Relaxed structures from a DFT study of interstitial H near the interface of Al2O3 on cation-terminated In0.5Ga0.5As(001)

They can include metastable forms and reference structures, such as a clean host or a free molecule. Learned potentials proposed many of the starting structures, and made any amorphous part.

A periodic cell (Al58As48Ga28H3In28O98, charge +1), relaxed in r2SCAN:
263
Lattice="11.849 0 0 0 11.7451 0 0.4268 0.5867 31.418" pbc="T T T"
In 0.477 0.055 0.046
Ga 9.102 3.114 0.124
O 7.915 10.528 0.069
Ga 2.661 3.295 0.258
In 11.427 6.582 0.291
In 6.164 11.718 0.418
Ga 2.947 9.083 0.783
Ga 8.992 9.23 0.86
As 4.395 4.711 1.51
As 7.648 1.757 1.629
As 10.268 4.682 1.673
As 7.532 7.424 1.717
As 1.687 1.625 1.812
As 1.573 7.43 1.812
As 10.568 10.74 1.876
As 4.437 10.559 1.951
In 0.07 3.183 3.13
In 5.942 3.229 3.07
Ga 9.039 0.333 3.219
Ga 8.887 6.047 3.241
Ga 3.127 6.057 3.196
In 6.018 8.927 3.278
In 0.117 9.087 3.316
Ga 3.029 0.301 3.365
As 1.71 4.61 4.631
As 7.653 10.513 4.615
As 4.477 1.758 4.698
As 10.321 1.811 4.71
As 7.532 4.6 4.687
As 10.315 7.548 4.661
As 4.356 7.568 4.733
As 1.712 10.525 4.789
In 6.06 0.225 6.134
In 0.114 6.108 6.119
Ga 8.984 9.055 6.13
In 11.913 0.292 6.166
Ga 3.063 3.19 6.155
Ga 8.941 3.21 6.186
In 5.998 6.114 6.179
Ga 3.053 9.064 6.235
As 1.69 1.744 7.631
As 7.609 1.715 7.646
As 4.401 4.653 7.645
As 10.342 4.671 7.618
As 1.669 7.586 7.644
As 7.605 7.616 7.617
As 4.443 10.545 7.643
As 10.327 10.531 7.614
Ga 3.058 0.273 9.094
Ga 8.983 0.253 9.105
In 6.014 3.198 9.116
In 11.932 3.204 9.113
Ga 3.046 6.129 9.101
Ga 8.99 6.155 9.077
In 6.017 9.071 9.126
In 11.915 9.071 9.102
As 4.41 1.74 10.581
As 10.346 1.72 10.585
As 1.663 4.707 10.575
As 7.625 4.702 10.556
As 4.419 7.576 10.578
As 10.342 7.589 10.588
As 7.619 10.543 10.584
As 1.666 10.558 10.55
In 6.055 0.311 12.047
Ga 3.034 3.239 12.006
Ga 8.995 3.241 12.019
Ga 3.013 9.056 11.98
Ga 8.968 9.053 12.039
In 11.944 0.262 12.084
In 6.052 6.153 12.082
In 11.947 6.157 12.107
As 4.397 10.522 13.382
As 1.658 1.835 13.497
As 7.633 1.832 13.508
As 4.415 4.672 13.498
As 10.316 10.502 13.513
As 10.361 4.656 13.566
As 7.652 7.608 13.587
As 1.674 7.67 13.571
Ga 3.076 0.298 14.77
Ga 9.002 0.319 14.907
Ga 3.069 6.149 14.95
In 5.991 9.155 14.919
In 5.97 3.218 15.024
In 11.935 3.231 15.124
Ga 9.018 6.094 15.071
In 11.817 9.027 15.086
As 1.613 10.74 16.238
As 7.465 10.796 16.325
As 4.49 1.514 16.365
As 4.511 7.585 16.419
As 10.371 1.604 16.53
As 7.644 4.579 16.541
As 1.772 4.744 16.499
As 10.375 7.473 16.695
Ga 2.906 9.086 17.43
Ga 8.768 9.157 17.526
Ga 3.075 2.971 17.661
In 6.444 6.48 17.837
Ga 8.88 2.88 18.008
In 0.451 0.535 18.058
O 1.54 8.021 18.163
In 6.095 0.442 18.285
In 0.476 6.226 18.295
O 7.399 8.202 18.439
O 1.63 2.191 18.632
O 7.816 1.6 18.962
O 4.352 3.402 18.99
H 9.654 3.751 19.035
O 2.814 10.054 19.109
O 8.759 10.227 19.153
O 4.356 0.752 19.635
O 3.489 6.146 19.567
Al 1.358 8.982 19.61
O 5.738 10.293 19.697
O 0.796 4.734 19.799
Al 4.636 4.911 19.818
Al 7.238 9.36 19.782
O 11.514 9.414 19.82
O 6.178 5.837 19.875
O 11.657 11.858 19.994
Al 1.163 3.053 20.104
Al 10.219 10.718 20.133
Al 4.051 10.827 20.148
O 11.86 7.064 20.474
Al 4.357 2.308 20.58
Al 8.014 1.625 20.768
O 11.464 2.63 20.849
O 6.26 2.335 20.969
O 2.315 8.372 20.977
O 9.577 0.61 21.136
O 2.636 3.034 21.101
Al 3.196 6.897 21.07
O 7.252 8.286 21.24
Al 0.523 5.627 21.288
Al 11.027 8.402 21.329
O 4.779 4.159 21.445
Al 6.256 6.796 21.395
O 9.647 9.632 21.446
Al 11.422 0.969 21.646
O 8.555 3.243 21.56
O 3.224 10.677 21.813
O 7.34 12.078 21.933
Al 10.318 3.441 22.015
Al 6.657 3.836 21.968
O 2.203 5.739 22.042
O 4.637 7.043 22.076
O 4.283 1.305 22.196
O 11.032 5.041 22.267
O 1.264 1.002 22.372
Al 3.141 4.176 22.454
O 9.921 7.453 22.492
Al 8.56 8.636 22.51
O 0.358 9.126 22.493
Al 2.172 9.313 22.472
Al 5.964 1.217 22.6
O 6.924 5.6 22.566
Al 8.974 11.634 22.773
Al 2.871 12.151 22.809
O 10.845 11.539 23.089
O 11.063 2.389 23.26
H 8.379 4.919 23.379
O 6.454 2.849 23.451
O 1.736 3.763 23.641
Al 10.321 6.162 23.644
O 8.461 10.129 23.605
O 2.871 8.197 23.686
Al 1.08 2.103 23.797
O 4.25 4.866 23.788
Al 11.779 10.258 23.788
O 8.841 1.292 23.936
O 7.672 7.83 23.926
O 9.133 4.752 23.979
Al 3.799 6.679 23.988
O 1.754 10.446 24.04
Al 6.725 6.433 24.27
O 11.974 6.373 24.348
O 6.156 0.555 24.367
O 2.805 1.28 24.376
Al 7.337 1.845 24.6
Al 1.296 5.111 24.739
Al 10.361 1.682 24.866
O 5.228 7.176 24.885
Al 7.875 9.246 24.989
Al 2.396 9.163 25.096
O 12.129 1.473 25.239
Al 5.184 4.348 25.185
O 6.886 4.935 25.211
O 11.022 9.449 25.172
O 2.677 6.014 25.337
O 9.759 7.003 25.267
O 6.222 9.689 25.432
Al 11.548 7.672 25.618
Al 8.601 4.126 25.682
O 10.29 3.345 25.8
Al 6.017 11.364 25.846
Al 3.647 1.418 25.904
O 4.742 2.848 25.982
O 7.826 2.559 26.084
O 1.288 8.333 26.166
O 9.75 12.176 26.208
O 1.119 4.305 26.318
O 3.639 9.104 26.286
Al 5.31 8.424 26.378
O 8.668 9.512 26.544
Al 10.333 10.425 26.619
O 4.548 11.83 26.611
Al 0.744 1.02 26.843
O 4.664 5.207 26.787
O 6.779 7.359 26.938
Al 2.719 5.127 27.03
Al 9.543 6.553 26.961
O 12.12 11.128 27.004
Al 11.501 3.64 27.087
O 11.301 6.611 27.077
O 2.387 1.498 27.157
O 8.832 4.982 27.234
O 6.952 12.068 27.194
Al 8.502 1.228 27.338
Al 2.567 8.14 27.499
Al 4.925 3.599 27.741
O 11.559 2.038 27.862
Al 5.794 6.194 27.924
Al 7.736 8.671 27.915
O 2.031 6.476 28.03
O 4.348 7.533 27.966
O 6.04 9.455 28.107
O 3.183 3.81 28.196
O 10.804 9.454 28.186
O 6.396 4.508 28.378
O 8.997 7.388 28.358
Al 5.4 12.128 28.365
O 8.906 2.589 28.533
Al 12.215 6.19 28.488
O 4.946 2.086 28.57
Al 12.198 10.408 28.596
Al 8.128 4.155 28.701
O 11.809 4.479 28.682
O 1.935 9.494 28.661
Al 3.091 1.959 28.793
O 9.242 11.979 28.777
O 3.709 11.882 29.143
Al 10.52 1.419 29.211
Al 5.208 8.433 29.274
Al 10.032 8.416 29.425
O 8.381 9.389 29.425
O 6.147 6.972 29.616
O 11.491 7.171 29.687
Al 3.027 10.428 29.707
Al 8.107 11.058 29.741
O 11.752 11.764 29.688
O 6.492 11.811 29.785
O 1.723 2.124 29.922
Al 0.632 3.517 30.05
O 8.362 4.709 30.407
O 4.183 9.252 30.415
O 10.889 2.663 30.567
H 4.111 3.24 30.683
O 1.493 4.646 31.071
O 10.439 8.78 31.144
O 2.169 10.714 31.207
In 6.932 6.17 31.388

A periodic cell (Al58As48Ga28H3In28O98, net moment 1 μB), relaxed in r2SCAN:
263
Lattice="11.849 0 0 0 11.7451 0 0.4268 0.5867 31.418" pbc="T T T"
In 6.557 5.637 0.041
In 0.468 0.12 0.085
Ga 9.12 3.147 0.121
O 7.93 10.626 0.124
Ga 2.69 3.318 0.258
In 11.452 6.619 0.29
In 6.169 0.073 0.46
Ga 2.928 9.19 0.877
Ga 9.007 9.294 0.863
As 4.411 4.75 1.516
As 7.675 1.824 1.667
As 10.284 4.722 1.672
As 1.702 1.678 1.833
As 1.574 7.479 1.836
As 7.562 7.487 1.751
As 10.576 10.788 1.907
As 4.456 10.645 2.009
In 0.075 3.226 3.137
In 5.947 3.279 3.087
Ga 9.044 0.377 3.238
Ga 3.131 6.088 3.192
Ga 8.908 6.088 3.252
In 6.024 8.973 3.296
In 0.111 9.119 3.334
Ga 3.034 0.359 3.4
As 1.721 4.642 4.633
As 7.664 10.549 4.625
As 4.488 1.805 4.718
As 10.336 1.846 4.722
As 7.547 4.639 4.695
As 4.361 7.595 4.733
As 10.323 7.576 4.678
As 1.718 10.555 4.797
In 6.061 0.248 6.133
In 0.123 6.126 6.115
Ga 8.983 9.079 6.131
In 11.916 0.314 6.172
Ga 3.066 3.222 6.159
Ga 8.947 3.236 6.189
In 6.002 6.141 6.179
Ga 3.054 9.083 6.234
As 7.613 1.731 7.636
As 1.699 1.763 7.624
As 4.41 4.67 7.641
As 10.356 4.69 7.612
As 1.671 7.598 7.638
As 7.61 7.637 7.613
As 10.331 10.542 7.608
As 4.45 10.558 7.633
Ga 3.061 0.279 9.076
Ga 8.98 0.258 9.088
In 6.016 3.205 9.109
In 11.931 3.208 9.102
Ga 3.044 6.133 9.087
Ga 8.996 6.167 9.06
In 6.011 9.076 9.117
In 11.909 9.07 9.095
As 7.646 4.701 10.526
As 1.673 10.553 10.518
As 4.416 1.733 10.565
As 10.345 1.715 10.556
As 1.669 4.7 10.562
As 4.417 7.568 10.552
As 10.338 7.59 10.586
As 7.619 10.542 10.567
Ga 3.002 9.037 11.944
In 11.931 0.236 12.035
In 6.055 0.299 12.036
Ga 3.037 3.222 11.991
Ga 8.998 3.231 11.991
In 6.061 6.141 12.032
Ga 8.953 9.051 12.035
In 11.943 6.139 12.09
As 4.396 10.487 13.342
As 1.648 1.789 13.449
As 7.642 1.82 13.484
As 4.45 4.648 13.453
As 10.36 4.628 13.542
As 1.669 7.657 13.54
As 10.31 10.505 13.491
As 7.625 7.59 13.562
Ga 3.057 11.987 14.721
Ga 8.999 0.312 14.899
Ga 3.099 6.134 14.875
In 5.966 9.131 14.912
In 5.971 3.181 15
Ga 9.011 6.081 15.03
In 11.778 8.988 15.048
In 11.93 3.169 15.079
As 1.608 10.666 16.198
As 4.504 1.428 16.301
As 7.462 10.77 16.298
As 1.865 4.629 16.371
As 4.457 7.573 16.406
As 10.385 1.572 16.546
As 7.648 4.54 16.517
As 10.338 7.448 16.656
Ga 2.81 9.014 17.49
Ga 8.745 9.131 17.493
Ga 3.104 2.873 17.573
In 6.411 6.45 17.76
In 0.495 0.437 18.033
Ga 8.86 2.833 18.006
In 0.446 6.029 18.054
In 6.062 0.349 18.246
O 1.474 7.882 18.172
O 7.366 8.16 18.384
O 1.644 2.144 18.565
O 7.824 1.506 18.938
O 4.334 3.321 18.948
H 9.546 3.675 19.135
O 2.702 9.972 19.127
O 8.703 10.17 19.157
O 3.413 6.066 19.517
O 4.329 0.675 19.629
Al 4.595 4.861 19.724
Al 1.195 8.697 19.69
Al 7.181 9.294 19.739
O 5.661 10.185 19.68
O 0.769 4.694 19.779
O 6.098 5.83 19.794
O 11.388 9.336 19.825
Al 1.213 3.015 20.028
O 11.69 11.751 19.96
Al 3.979 10.738 20.121
Al 10.167 10.676 20.105
Al 4.353 2.234 20.543
O 12.006 7.18 20.606
Al 8.021 1.469 20.718
O 11.576 2.499 20.819
O 6.343 2.345 20.956
Al 3.199 6.851 21.01
O 2.38 8.355 20.997
O 9.611 0.512 21.092
O 2.611 2.925 21.1
Al 0.58 5.644 21.224
O 7.246 8.228 21.198
Al 6.253 6.736 21.342
O 4.675 4.089 21.356
Al 11.006 8.458 21.413
O 9.594 9.691 21.521
Al 11.5 0.822 21.593
O 8.823 2.941 21.749
O 3.248 10.658 21.837
O 7.368 11.954 21.897
Al 10.577 3.359 21.968
O 2.219 5.699 22.019
O 4.632 6.96 22.018
Al 6.306 3.795 22.062
O 4.356 1.268 22.182
O 11.066 5.023 22.198
O 1.29 0.917 22.42
O 6.924 5.441 22.378
Al 3.067 4.095 22.451
O 9.911 7.459 22.477
Al 8.491 8.612 22.523
O 0.385 9.182 22.527
Al 2.215 9.292 22.493
Al 6.025 1.089 22.631
H 8.727 2.46 22.626
Al 9.037 11.465 22.762
Al 2.933 12.144 22.823
O 10.889 11.528 23.088
O 11.126 2.408 23.314
O 6.521 2.709 23.416
Al 10.334 6.092 23.49
O 1.65 3.768 23.624
O 4.248 4.737 23.681
O 2.923 8.12 23.663
O 8.535 10.012 23.722
Al 1.107 2.066 23.826
Al 3.847 6.569 23.794
O 7.627 7.704 23.843
O 8.854 1.294 23.867
Al 11.871 10.312 23.865
Al 7.337 6 24.052
O 1.849 10.363 24.124
O 9.014 5.195 24.222
O 2.855 1.329 24.363
O 11.803 6.398 24.449
O 6.225 12.186 24.376
Al 7.338 1.78 24.658
Al 1.22 5.126 24.746
O 5.3 6.787 24.772
Al 10.369 1.687 24.889
Al 2.444 8.996 25.127
Al 8.19 8.951 25.127
O 2.696 5.919 25.248
O 11.053 9.579 25.245
O 12.142 1.425 25.252
Al 5.077 4.718 25.276
O 6.855 4.802 25.252
O 6.367 9.53 25.41
O 9.503 7.575 25.563
Al 8.589 4.153 25.715
Al 11.441 7.799 25.729
O 10.276 3.36 25.788
Al 3.734 1.493 25.902
Al 5.417 8.146 25.929
Al 6.098 11.21 25.863
O 4.673 3.06 25.976
O 7.864 2.54 26.094
O 9.745 0.498 26.212
O 1.28 8.323 26.235
O 1.068 4.313 26.319
O 3.76 8.757 26.254
O 4.6 11.815 26.532
O 8.611 9.704 26.717
Al 10.302 10.518 26.715
Al 0.777 1.048 26.869
O 4.57 5.379 26.945
Al 2.658 5.105 27.042
O 2.431 1.5 27.136
Al 11.451 3.669 27.103
O 11.176 6.575 27.06
Al 9.413 6.657 27.07
O 6.603 7.467 27.104
O 12.101 11.185 27.091
O 6.975 12.06 27.189
O 8.774 5.038 27.265
Al 8.494 1.275 27.366
Al 2.63 8.102 27.631
Al 4.901 3.67 27.754
O 11.566 2.068 27.87
O 1.949 6.454 27.992
Al 7.65 8.832 28.058
O 3.145 3.811 28.222
Al 5.636 6.338 28.17
O 10.841 9.442 28.217
O 4.193 7.564 28.443
O 6.073 9.717 28.441
Al 5.451 12.102 28.364
O 4.952 2.09 28.467
O 6.315 4.614 28.491
Al 12.138 6.207 28.465
O 8.887 7.461 28.48
O 8.846 2.65 28.554
Al 12.219 10.416 28.648
Al 8.06 4.214 28.737
O 11.78 4.494 28.695
O 1.976 9.534 28.707
Al 3.118 1.958 28.777
O 9.278 12.026 28.777
Al 10.571 1.422 29.237
O 3.746 11.904 29.15
Al 10.014 8.47 29.477
Al 5.218 8.579 29.455
O 8.455 9.498 29.536
O 11.454 7.182 29.692
O 11.754 11.777 29.739
O 6.224 7.134 29.764
Al 3.044 10.485 29.779
Al 8.118 11.164 29.79
O 6.565 12.034 29.825
O 1.737 2.126 29.912
Al 0.664 3.536 30.037
O 8.367 4.754 30.44
O 10.914 2.681 30.578
O 4.201 9.398 30.6
H 4.137 3.237 30.693
O 1.521 4.656 31.068
O 10.487 8.828 31.186
O 2.153 10.794 31.258

A periodic cell (Al58As48Ga28H3In28O98, net moment 1 μB), relaxed in r2SCAN:
263
Lattice="11.849 0 0 0 11.7451 0 0.4268 0.5867 31.418" pbc="T T T"
In 0.47 0.058 0.048
Ga 9.138 3.093 0.096
O 7.929 10.536 0.061
Ga 2.657 3.383 0.33
In 11.397 6.568 0.315
In 6.175 11.716 0.414
Ga 2.937 9.079 0.801
Ga 8.971 9.224 0.896
As 7.615 1.801 1.618
As 4.281 4.871 1.561
As 10.224 4.686 1.695
As 7.462 7.49 1.743
As 1.655 1.653 1.814
As 1.513 7.468 1.845
As 10.535 10.776 1.877
As 4.421 10.584 1.954
In 5.867 3.324 2.998
In 11.889 3.209 3.143
Ga 8.986 0.365 3.214
Ga 8.825 6.107 3.232
Ga 3.008 6.071 3.268
In 6.004 8.976 3.317
In 0.073 9.137 3.327
Ga 3.003 0.336 3.36
As 4.451 1.816 4.68
As 10.28 1.835 4.716
As 1.621 4.631 4.713
As 7.485 4.629 4.674
As 4.303 7.612 4.749
As 10.275 7.586 4.676
As 7.616 10.571 4.662
As 1.689 10.56 4.799
In 6.015 0.293 6.139
Ga 8.948 9.092 6.14
In 11.88 0.324 6.162
Ga 3.03 3.213 6.165
Ga 8.895 3.243 6.177
In 5.956 6.147 6.164
In 11.893 6.151 6.159
Ga 3.025 9.097 6.249
As 1.66 1.763 7.647
As 10.284 4.698 7.643
As 7.569 7.638 7.624
As 10.302 10.563 7.628
As 7.577 1.755 7.665
As 4.373 4.683 7.653
As 1.636 7.619 7.664
As 4.412 10.59 7.655
Ga 3.028 0.299 9.107
Ga 8.956 0.284 9.106
In 5.986 3.238 9.125
In 11.9 3.234 9.108
Ga 3.018 6.157 9.103
Ga 8.943 6.181 9.093
In 5.989 9.105 9.119
In 11.888 9.103 9.113
As 10.324 1.746 10.594
As 4.386 1.768 10.591
As 1.639 4.729 10.581
As 7.595 4.727 10.584
As 4.397 7.604 10.583
As 10.315 7.615 10.597
As 1.643 10.581 10.57
As 7.597 10.565 10.59
In 6.036 0.336 12.045
Ga 3.012 3.263 12.009
Ga 8.976 3.263 12.027
Ga 2.993 9.076 11.986
Ga 8.947 9.077 12.043
In 11.92 0.288 12.089
In 6.024 6.185 12.091
In 11.924 6.181 12.105
As 4.384 10.541 13.386
As 7.62 1.847 13.516
As 1.643 1.853 13.504
As 4.395 4.693 13.505
As 10.299 10.522 13.522
As 10.348 4.675 13.574
As 7.638 7.628 13.598
As 1.659 7.684 13.577
Ga 3.064 0.315 14.77
Ga 8.991 0.338 14.915
In 5.979 9.176 14.921
In 5.957 3.237 15.019
Ga 3.053 6.165 14.955
In 11.926 3.25 15.126
Ga 9.005 6.111 15.075
In 11.804 9.042 15.086
As 1.605 10.75 16.24
As 7.463 10.803 16.334
As 4.489 1.523 16.361
As 4.505 7.599 16.418
As 10.369 1.621 16.534
As 7.632 4.589 16.542
As 1.767 4.753 16.507
As 10.371 7.482 16.699
Ga 2.901 9.096 17.428
Ga 8.767 9.161 17.53
Ga 3.078 2.977 17.658
In 6.435 6.49 17.837
Ga 8.88 2.897 18.008
In 0.447 0.543 18.058
O 1.544 8.023 18.166
In 6.101 0.449 18.28
In 0.472 6.231 18.302
O 7.399 8.205 18.442
O 1.639 2.19 18.631
O 7.831 1.6 18.955
O 4.362 3.399 18.987
H 9.648 3.773 19.035
O 2.819 10.056 19.112
O 8.768 10.223 19.16
O 4.364 0.746 19.626
O 3.508 6.143 19.565
Al 1.369 8.982 19.614
O 5.743 10.284 19.706
O 0.814 4.729 19.799
Al 4.652 4.905 19.818
Al 7.245 9.358 19.79
O 11.522 9.405 19.825
O 6.193 5.831 19.874
O 11.673 11.848 19.996
Al 1.176 3.048 20.104
Al 10.231 10.713 20.138
Al 4.061 10.821 20.148
O 11.87 7.054 20.475
Al 4.37 2.302 20.575
Al 8.03 1.614 20.761
O 11.475 2.622 20.839
O 6.274 2.324 20.956
O 2.327 8.363 20.976
O 9.593 0.598 21.131
O 2.65 3.026 21.1
Al 3.214 6.89 21.069
O 7.267 8.277 21.242
Al 0.542 5.619 21.289
Al 11.038 8.394 21.331
O 4.794 4.147 21.442
Al 6.273 6.785 21.397
O 9.658 9.626 21.452
O 8.57 3.23 21.55
Al 11.436 0.964 21.651
O 3.239 10.664 21.813
O 7.353 12.057 21.913
Al 10.331 3.431 22.012
Al 6.673 3.822 21.964
O 2.222 5.73 22.038
O 4.654 7.035 22.072
O 4.299 1.289 22.182
O 11.052 5.028 22.263
O 1.284 0.989 22.364
Al 3.156 4.166 22.455
O 9.936 7.44 22.488
Al 8.574 8.621 22.514
O 0.372 9.113 22.494
Al 2.186 9.301 22.476
Al 5.981 1.199 22.587
O 6.94 5.586 22.562
Al 8.987 11.61 22.764
Al 2.889 12.14 22.804
O 10.859 11.521 23.085
O 11.082 2.362 23.242
O 6.474 2.822 23.433
H 8.394 4.918 23.365
O 1.748 3.751 23.636
Al 10.343 6.151 23.643
O 8.468 10.112 23.607
O 2.883 8.182 23.687
Al 1.103 2.086 23.794
O 4.265 4.852 23.788
Al 11.794 10.243 23.794
O 8.855 1.272 23.917
O 7.69 7.812 23.926
O 9.152 4.734 23.955
Al 3.811 6.664 23.997
O 1.77 10.432 24.04
O 6.17 0.53 24.347
Al 6.738 6.42 24.279
O 11.998 6.356 24.342
O 2.827 1.274 24.366
Al 7.35 1.82 24.586
Al 1.313 5.091 24.747
Al 10.382 1.646 24.85
O 5.24 7.158 24.886
Al 7.883 9.227 24.993
Al 2.412 9.15 25.099
O 12.151 1.428 25.219
Al 5.196 4.348 25.197
O 6.904 4.912 25.196
O 11.039 9.425 25.171
O 2.695 5.994 25.343
O 9.786 6.983 25.259
O 6.229 9.667 25.425
Al 11.571 7.651 25.621
Al 8.631 4.094 25.651
O 10.322 3.311 25.767
Al 6.024 11.343 25.83
Al 3.666 1.412 25.899
O 4.764 2.836 25.976
O 7.851 2.534 26.062
O 1.308 8.313 26.164
O 9.769 12.136 26.179
O 1.137 4.278 26.315
O 3.653 9.1 26.286
Al 5.32 8.414 26.403
O 8.68 9.488 26.543
Al 10.347 10.394 26.626
O 4.561 11.817 26.595
Al 0.765 0.989 26.832
O 4.687 5.194 26.798
O 6.798 7.336 26.919
Al 2.734 5.11 27.044
Al 9.567 6.534 26.954
O 12.137 11.098 27.001
O 2.404 1.482 27.145
Al 11.514 3.614 27.081
O 11.323 6.593 27.078
O 8.877 4.952 27.189
O 6.965 12.044 27.171
Al 8.528 1.176 27.311
Al 2.583 8.123 27.506
Al 4.955 3.579 27.746
O 11.582 2.008 27.84
Al 5.838 6.169 27.933
Al 7.744 8.64 27.918
O 2.036 6.458 28.036
O 4.351 7.52 27.956
O 6.041 9.423 28.094
O 3.208 3.789 28.191
O 10.815 9.428 28.191
O 6.453 4.468 28.345
O 9.012 7.368 28.346
Al 5.413 12.105 28.358
O 8.969 2.529 28.465
Al 12.22 6.17 28.507
O 4.961 2.063 28.567
Al 8.198 4.097 28.644
Al 12.21 10.383 28.601
O 11.824 4.452 28.673
O 1.947 9.474 28.663
Al 3.106 1.94 28.789
O 9.264 11.928 28.751
O 3.723 11.856 29.125
Al 10.534 1.391 29.189
Al 5.215 8.401 29.283
Al 10.03 8.396 29.439
O 8.38 9.365 29.422
O 6.165 6.948 29.59
O 11.495 7.162 29.698
Al 3.04 10.411 29.714
Al 8.122 11.036 29.74
O 11.767 11.743 29.679
O 6.507 11.792 29.771
O 1.742 2.107 29.911
Al 0.651 3.495 30.051
O 8.568 4.642 30.274
O 4.188 9.232 30.421
O 10.926 2.612 30.561
H 4.092 3.31 30.741
O 1.47 4.655 31.066
O 10.411 8.765 31.163
O 2.176 10.717 31.205
In 6.998 6.057 31.373
